Calculations on wurtzite-type AlN with zinc substituted on 8.33% and hafnium on 8.33% of the cation sites ((0001) layer, +3% biaxial strain, one quasi-random Al40Zn4Hf4N48 structure, lowest polarization-inversion path found with no constraint on the path, 48 formula units) with r2SCAN+rVV10 yield a volume per cation site (at the transition state) of 22.37 Å³, a c/a ratio (at the transition state) of 1.496 and a calculated band gap (at the transition state) of 2.83 eV.

With r2SCAN+rVV10//rev-vdW-DF2, we obtain for the reaction Ru(dmbd)(CO)3* → Ru(dmbd)(CO)2* + CO* on Al-terminated RuAl(100) precovered with 4.3 C2H5 per nm² (1.61 nm² cell, dmbd: 2,3-dimethylbutadiene) (remark: the same calculation in rev-vdW-DF2 missed its lab check on clean surfaces' barriers; the saddle has no imaginary mode on a rigid slab) an activation barrier from the adsorbed reactant of 1.10 eV and an energy of the transition state relative to the gas-phase reactant of 0.45 eV.

Calculations on CH3_ad → CH2_ad + H_ad on Ir(211) with a pre-existing CH3 adlayer of density 8.2 nm⁻² (supercell area of 1.09 nm²) with r2SCAN+rVV10//rev-vdW-DF2 (remark: the same calculation in rev-vdW-DF2 missed its lab check on clean surfaces' barriers; the barrier may be too high, as the path starts above the reactants' lowest state) yield an activation barrier from the adsorbed reactant of 0.46 eV and an energy of the transition state less that on the clean surface, both relative to the gas of 1.66 eV.

With r2SCAN, we obtain for Se on O's site in Zn2SnO4 (P4122) (on the 8d site with 3 Zn + 1 Sn neighbours at a mean 2.04 Å) a distance from the Se atom to its nearest neighbour, O (charge +4) of 1.81 Å, a displacement of the Se atom from the lattice site (charge +4) of 1.66 Å, a distance from the Se atom to its nearest neighbour, O (charge +2) of 1.90 Å, a displacement of the Se atom from the lattice site (charge +2) of 0.62 Å, a distance from the Se atom to its nearest neighbour, Zn (charge +1) of 2.39 Å and a displacement of the Se atom from the lattice site (charge +1) of 0.40 Å.

Calculations on F⁻-induced cleavage of the Si-C bond of SiF3-CH2Cl in water (cluster model of an as-deposited or plasma-treated low-k film) (associative attack at 1 molar etchant, with 3 more water molecules included explicitly) with ωB97M-V/SMD//B3LYP-D4 (remark: this method missed its lab check) yield a Gibbs energy of the first intermediate relative to the separated reactants (adduct, 25 °C) of -27.5 kJ/mol, a Gibbs energy of the second transition state relative to the separated reactants (Si-O forms, 25 °C) of -11.0 kJ/mol, a Gibbs energy of the second intermediate relative to the separated reactants (adduct, 25 °C) of -15.2 kJ/mol, a Gibbs energy of the third transition state relative to the separated reactants (Si-C breaks and H transfer, 25 °C) of 86.9 kJ/mol and a Gibbs energy of the product complex relative to the separated reactants (25 °C) of -131.0 kJ/mol.

With DD-PBE0 on r2SCAN+rVV10 geometries, we obtain for the 8-formula-unit perovskite CaTiO3 cell containing 2 Er in place of Ti and 1 vacant O site (most stable arrangement identified, P1 cell fully relaxed at 0 GPa) (remark: not checked against measurements; 4f levels left out) a calculated band gap of 5.09 eV.

With HSE06-D3(BJ)//r2SCAN+rVV10, we obtain for the etch step (*N)2SiF2 + HCl(g) → (*N)SiClF2 + *NH (HCl breaking the Si-N back bond; once the site has reacted with 1 HF; the site also has a dative bond to *NH2) on β-Si3N4(0001) with a mixed termination of 6.0 NH and 6.0 F per nm² (cell area 1.50 nm²) (remark: not checked against measurements; other bonds change too) a reaction energy (from the separated reactants to the product) of -0.94 eV and a reaction energy (from the separated reactants to the product, at the best site found) of -1.00 eV.

With harmonic transition-state theory on RPBE//rev-vdW-DF2, we obtain for the reaction ZrF* + H* → Zr* + HF* on Al-terminated D023-ZrAl3(110) (remark: the saddle is only one stage's, and another may be higher; DFT didn't follow the whole path) a log10 of the forward rate constant in s⁻¹ (200 °C, per site at unit coverages) of -14.9, a log10 of the forward rate constant in s⁻¹ (300 °C, per site at unit coverages) of -10.0, a log10 of the forward rate constant in s⁻¹ (400 °C, per site at unit coverages) of -6.6 and a log10 of the backward rate constant in s⁻¹ (300 °C, per site at unit coverages) of 12.6.

Calculations on regular Si–O bond, near-interface, SiO2 on 4H-SiC polar faces, model #4 (1.4 Å into the amorphous SiO2 from interface 1, the Si face, (0001), of 4H-SiC against SiO2, total charge 0, reaction: Si-O + H2O → Si-OH + H-O) with r2SCAN (remark: one path at one site in one model; not checked against measurements) yield an energy of the initial state relative to the neutral site alone and H2O in the gas of -0.21 eV, an energy of the transition state relative to the neutral site alone and H2O in the gas of 1.25 eV and an energy of the final state relative to the neutral site alone and H2O in the gas of 0.62 eV.

With PBE0-D3(BJ)/SMD//B3LYP-D4, we obtain for HF2⁻/NH4⁺ attack on the Si–N bond of Si(OSiH3)3–NHSiH3 (SiON cluster model) in water (3 extra explicit H2O, [preassociated etchant] = 1 M, associative mechanism) (remark: this method missed its lab check) a Gibbs energy of the product complex relative to the separated reactants (25 °C) of -15.3 kJ/mol.

Calculations on cleavage fracture along a (10-10) sheet of Fe_i defects in AlN (P63mc) (B4 structure, planar density of iron atoms 1.62/nm², equivalent to 1 in 4 primitive cells of the plane, zero net cell charge, atomic layers 1.79 Å apart at the cleavage plane, each half ending in Al and N) with r2SCAN yield a largest atomic magnetic moment (rigidly separated, far apart) of 3.07 μB.

With r2SCAN, we obtain for an O atom (bonded to 2 Ga and 2 Zn; 2.49 Å from the defect) at an O vacancy holding one H (charge -1; as H on metal; the missing O was bonded to 1 Ga and 3 Zn; nearest metals Ga at 1.7 Å, Zn at 1.9 Å, Zn at 2.1 Å, Zn at 2.3 Å and Ga at 3.5 Å) in amorphous Ga-Zn mixed oxide with a molar Ga-to-Zn ratio of 1:2 (remark: not checked against measurements; a learned potential made the glass; metals trap two of the electrons, and in HSE06 such forms are almost never as stable as charge +1; without the cell's charged background, about 0.2 eV higher per unit of positive charge; with the core hole its sign may differ) an initial-state O 1s binding-energy shift (relative to its element's mean in the defect-free film) of 0.39 eV and an initial-state O 1s binding-energy shift (relative to the same atom without the defect) of -0.35 eV.

Calculations on the gas-phase ligand exchange Ru(CH3)2Cl2 + Al(CH3)3 → Ru(CH3)3Cl + Al(CH3)2Cl with transition-state theory with Eckart tunneling on ωB97M-V//ωB97X-D3(BJ) (remark: not checked against measurements; in ωB97M-V at 300 °C it's limited by collisions, so only an upper bound; needs a change of spin, so may be far slower; overstated, as the saddle lies below the reactants) yield a log10 of the rate constant in cm³ molecule⁻¹ s⁻¹ (100 °C, triplet path, high-pressure limit) of -9.5, a log10 of the rate constant in cm³ molecule⁻¹ s⁻¹ (200 °C, triplet path, high-pressure limit) of -9.5, a log10 of the rate constant in cm³ molecule⁻¹ s⁻¹ (300 °C, triplet path, high-pressure limit) of -9.5 and a log10 of the rate constant in cm³ molecule⁻¹ s⁻¹ (400 °C, triplet path, high-pressure limit) of -9.7.

Calculations on a reaction intermediate of RhHF5 + SiH4 → RhH2F4 + SiH3F (ligand exchange, gas phase) (quartet, whose only reacting bonds are the old Rh-F and the new Si-F) with ωB97X-D3(BJ) (remark: a species has a lower, rearranged form) yield an entropy at 298 K and 1 bar relative to the separated reactants of -97.7 J/(mol K).

With r2SCAN, we obtain for an O atom (bonded to 4 In; 3.86 Å from the defect) at interstitial H (charge +1; as a hydroxyl; nearest metals In at 2.5 Å, Ga at 2.5 Å, Zn at 2.9 Å, In at 2.9 Å and In at 3.1 Å) in amorphous In-Ga-Zn oxide (In:Ga:Zn = 5:1:3) (remark: not checked against measurements; a learned potential made the glass; includes a lasting rearrangement of the glass; without the cell's charged background, about 0.2 eV higher per unit of positive charge; with the core hole its sign may differ) an initial-state O 1s binding-energy shift (relative to its element's mean in the defect-free film) of 0.18 eV and an initial-state O 1s binding-energy shift (relative to the same atom without the defect) of 0.03 eV.

With HISS, we obtain for O_i near the m-HfO2(001)/a-SiO2 interface (position 5.5 Å into a-SiO2 from interface 1, 1 O nearest neighbours at charge +2, 2 Si nearest neighbours at charge -2, EF at the top of the m-HfO2 valence band, chemical potential set by O2 molecules) (remark: one site in one model; its depth differs with its charge; not checked against measurements) a formation energy (charge +1) of -1.00 eV.

Calculations on N replacing O adjacent to Si replacing Al in alpha-Al2O3 (R-3c) (charge -1, spin 1/2, about C1 symmetry, nucleus: O with 3 Al at 1.79 to 1.91 Å, 2.37 Å from the atom with the most spin) with r2SCAN on HSE06 geometries (remark: this charge is never the stable one; in a test radical the isotropic part was over 25% off the all-electron value) yield an isotropic ¹⁷O hyperfine coupling a of -86.5 MHz and an axial ¹⁷O hyperfine coupling b (A∥ = a + 2b) of -9.58 MHz.

With r2SCAN, we obtain for an additional C atom in a-Mo2C (in one cell, at the highest saddle of the easiest endless path, with nearby atoms Mo 1.91, Mo 1.98, Mo 2.14, Mo 2.15, C 2.18 Å away) (remark: a learned potential made the glass) an imaginary vibrational frequency of C in the fixed host (lowest of three modes) of 133 cm⁻¹, a vibrational frequency of C in the fixed host (middle of three modes) of 581 cm⁻¹ and a vibrational frequency of C in the fixed host (highest of three modes) of 911 cm⁻¹.

Calculations on O substituting for N at the Σ13 (510)[001] symmetric tilt grain boundary in rock-salt TiN (solute on the N site 1.6 Å away from the interface plane, boundary area of 0.91 nm² per solute atom) with r2SCAN (remark: not checked against measurements) yield a segregation energy from a substitutional site in bulk TiN (negative if bound) of -0.27 eV.

Calculations on a Ga atom (bonded to 4 O at 1.81 to 1.89 Å) in amorphous Ga-Zn mixed oxide with a molar Ga-to-Zn ratio of 5:1 (sample 4, generated by quenching, no defect introduced) with r2SCAN (remark: such values missed their lab check; a learned potential made the glass) yield a quadrupole coupling C_Q of ⁷¹Ga of -18.3 MHz and a field-gradient asymmetry η of 0.43.

Calculations on the aqueous cleavage of the Ge-Ge bond of Ge(OH)-Ge at a corner of a ten-atom cage cut from germanium and capped with H, as on a (111) face (a cluster model of germanium) by water (3 additional explicit water molecules, pure water, associative mechanism) with PBE0-D3(BJ)/SMD//B3LYP-D4 (remark: this method missed its lab check; in ωB97M-V/SMD it lies below a neighboring minimum, so is no barrier from that side) yield a Gibbs energy of the first transition state relative to the separated reactants (Ge-O forms and 2 H transfers, 25 °C) of 119.1 kJ/mol, a Gibbs energy of the third transition state relative to the separated reactants (H transfer, 25 °C) of 127.8 kJ/mol and a Gibbs energy of the fourth transition state relative to the separated reactants (H transfer, 25 °C) of 130.3 kJ/mol.

Calculations on intact adsorbed ZrCp(NMe2)3 on hydroxylated monoclinic ZrO2(-111), with 4.5 bridging OH per nm² (coverage 0.75 per nm²) with r2SCAN on r2SCAN+rVV10 geometries (remark: partly dissociated, with a bond stretched by over 18%; a bond of the surface opens) yield a shift of the vacuum level by the adsorbate (relative to the adsorbate-free surface) of 0.14 eV.

Calculations on a ferroelectric o-phase (Pca21) Hf0.5Zr0.5O2 (001) layer between two grounded Ti-terminated TiN (111) contacts (ordered-alloy film 8 cation planes thick, rock-salt TiN strained to match it, abrupt single-domain model, polarization from the cubic fluorite reference, top interface with W taking the metal sites of the electrode's first plane, P pointing toward the top interface) with TASK on r2SCAN+rVV10 geometries (remark: not checked against measurements) yield an out-of-plane electric field in the film (negative if it opposes the polarization) of 4.1 MV/cm.

Calculations on Ga–As bond cleavage in Ga(OH)2(H2O)-AsH2 (a cluster model of GaAs) by HF in aqueous solution (microsolvated by 4 extra waters, 1 mol/L etchant, metal binds the entering ligand first) with r2SCAN-D4/SMD//B3LYP-D4 (remark: this method missed its lab check; the metal has fewer neighbors than in many solids, so may react far more easily than its film; the metal may hold too few waters; ωB97M-V's barriers on metals are below measured ones) yield a Gibbs energy barrier at 25 °C (largest rise from the reactants or any minimum reached first) of 69.6 kJ/mol and a log10 of the Eyring rate per bond in s⁻¹ (25 °C, 1 mol/L of etchant) of 0.6.